Simulation summary

r2SCAN meta-GGA run on amorphous InGaZnO4 generated with a cooling rate of 3 K/ps, Zn atom (neighbours O at 1.96, 2.01, 2.07, 2.15 and 2.16 Å; nearest metal Ga at 2.71 Å; 2.9 Å from the defect) at interstitial H (charge +1; as a hydroxyl; nearest metals In at 2.6 Å, Zn at 2.6 Å, In at 2.6 Å, Ga at 2.7 Å and Zn at 2.9 Å) (remark: such values missed their lab check; a learned potential made the glass; includes a lasting rearrangement of the glass) finished: zinc-67 quadrupolar coupling C_Q = 27.7 MHz, asymmetry parameter of the nuclear quadrupole interaction = 0.26